Simulation summary

[r2SCAN] PdCrO4 (I41md): interband ε2 (0.5 eV) = 22, interband ε2 (0.75 eV) = 10, interband ε2 (1 eV) = 4.9, interband ε2 (1.25 eV) = 6.0, interband ε2 (1.5 eV) = 8.0, interband ε2 (2 eV) = 7.4